{"formula": "Ba2Zn3InAl4", "sg": "P-4m2", "xc": "r2SCAN", "remark": "metallic, and in good metals electrons carry most of the heat", "B/G ratio": 1.43, "v_l [km/s]": 4.51, "shear-wave speed c_s [km/s]": 2.71, "average speed of sound [km/s]": 3.00, "θ_Debye [K]": 313, "minimum lattice thermal conductivity [W/mK]": 0.68}
{"formula": "phenakite-type lithium zinc phosphate", "xc": "r2SCAN", "B/G ratio": 2.71, "v_l [km/s]": 6.16, "shear-wave speed c_s [km/s]": 3.07, "average speed of sound [km/s]": 3.44, "θ_Debye [K]": 452, "minimum lattice thermal conductivity [W/mK]": 1.3}
{"formula": "type-V clathrate silicon", "sg": "P6_3/mmc", "xc": "r2SCAN", "B/G ratio": 1.65, "v_l [km/s]": 8.62, "shear-wave speed c_s [km/s]": 4.99, "average speed of sound [km/s]": 5.54, "θ_Debye [K]": 577, "minimum lattice thermal conductivity [W/mK]": 1.3, "lab value": "Si (Fd-3m): longitudinal speed of sound = 9.05 km/s, transverse speed of sound = 5.4 km/s; Si (diamond, Fd-3m): Debye temperature = 650 K (0 K)"}
{"formula": "CoNi5As", "sg": "P4/mmm", "xc": "r2SCAN", "remark": "metallic, and in good metals electrons carry most of the heat", "B/G ratio": 2.48, "v_l [km/s]": 5.81, "shear-wave speed c_s [km/s]": 2.97, "average speed of sound [km/s]": 3.33, "θ_Debye [K]": 437, "minimum lattice thermal conductivity [W/mK]": 1.3}
{"formula": "NdPS4", "sg": "I41/acd", "xc": "r2SCAN", "B/G ratio": 1.90, "v_l [km/s]": 4.45, "shear-wave speed c_s [km/s]": 2.48, "average speed of sound [km/s]": 2.76, "θ_Debye [K]": 283, "minimum lattice thermal conductivity [W/mK]": 0.62}
{"formula": "La2Ni5Ir5", "sg": "Pmmm", "xc": "r2SCAN", "remark": "metallic, and in good metals electrons carry most of the heat", "B/G ratio": 2.37, "v_l [km/s]": 4.84, "shear-wave speed c_s [km/s]": 2.52, "average speed of sound [km/s]": 2.82, "θ_Debye [K]": 334, "minimum lattice thermal conductivity [W/mK]": 0.87}
{"formula": "SrIr4P3", "sg": "P4/mmm", "xc": "r2SCAN", "remark": "metallic, and in good metals electrons carry most of the heat", "B/G ratio": 2.21, "v_l [km/s]": 4.41, "shear-wave speed c_s [km/s]": 2.34, "average speed of sound [km/s]": 2.62, "θ_Debye [K]": 304, "minimum lattice thermal conductivity [W/mK]": 0.77}
{"formula": "Cu3CoF8", "sg": "P1", "xc": "r²SCAN+U", "B/G ratio": 2.81, "v_l [km/s]": 4.00, "shear-wave speed c_s [km/s]": 1.96, "average speed of sound [km/s]": 2.21, "θ_Debye [K]": 279, "minimum lattice thermal conductivity [W/mK]": 0.80}